Simulation summary

Task: estimate the LDA result for ordered CdS$_{0.25}$Te$_{0.375}$Se$_{0.375}$ (P1) (remark: doubtful: it includes the strain energy of another functional's geometry).
Answer: ΔE$_{mix}$ vs. Pmn21 Cd$_{4}$SSe$_{3}$ and Pmn21 Cd$_{4}$STe$_{3}$ 5.115 meV per atom